compound, case, theory, remark, "binding energy of occupied level 2, counted from the highest, with levels of like energy grouped [eV]", "binding energy of occupied level 3, counted from the highest, with levels of like energy grouped [eV]", "binding energy of occupied level 4, counted from the highest, with levels of like energy grouped [eV]", "binding energy of occupied level 5, counted from the highest, with levels of like energy grouped [eV]", "binding energy of occupied level 6, counted from the highest, with levels of like energy grouped [eV]", "binding energy of occupied level 7, counted from the highest, with levels of like energy grouped [eV]"
gaseous MgCp(SiMe3), name: (cyclopentadienyl)(trimethylsilyl)magnesium, G0W0@ωB97X-D3(BJ)//ωB97X-D3(BJ), not checked against measurements, 8.9, 10.4, 13.1, 13.3, 13.8, 13.9
gaseous Al(NMe2)3, name: tris(dimethylamido)aluminium, G0W0@ωB97X-D3(BJ)//ωB97X-D3(BJ), not checked against measurements, 8.8, 11.5, 12.8, 13.6, 14.8, 15.2
gaseous MgCl(OSiMe3), name: chloro(trimethylsiloxo)magnesium, G0W0@ωB97X-D3(BJ)//ωB97X-D3(BJ), not checked against measurements, 11.7, 12.0, 12.6, 13.0, 13.4, 13.8
gaseous AlMe2(StBu), name: (tert-butanethiolato)dimethylaluminium, G0W0@ωB97X-D3(BJ)//ωB97X-D3(BJ), not checked against measurements, 9.7, 10.2, 11.2, 12.2, 12.9, 13.2
gaseous GaH2(NMe2), name: (dimethylamido)dihydridogallium, G0W0@ωB97X-D3(BJ)//ωB97X-D3(BJ), not checked against measurements, 11.1, 11.5, 13.2, 13.9, 14.3, 15.2
gaseous GaH2I, name: dihydridoiodogallium, G0W0@ωB97X-D3(BJ)//ωB97X-D3(BJ), not checked against measurements, 10.1, 11.1, 12.1, 15.6, 20.9, 27.1
gaseous InH3(SMe2), name: (dimethyl sulfide)trihydridoindium, G0W0@ωB97X-D3(BJ)//ωB97X-D3(BJ), not checked against measurements, 10.0, 12.2, 13.8, 13.9, 15.2, 15.6
gaseous AlBr3, name: aluminium tribromide, G0W0@ωB97X-D3(BJ)//ωB97X-D3(BJ), not checked against measurements, 11.5, 12.2, 13.1, 15.2, 24.4, 24.8
gaseous GaMe2(GeH3), name: (germyl)dimethylgallium, G0W0@ωB97X-D3(BJ)//ωB97X-D3(BJ), not checked against measurements, 10.1, 11.8, 13.9, 14.0, 17.9, 21.9
gaseous InMeF(dmp), name: (3-dimethylaminopropyl)fluoro(methyl)indium, G0W0@ωB97X-D3(BJ)//ωB97X-D3(BJ), not checked against measurements, 9.8, 10.9, 11.7, 12.2, 12.4, 13.0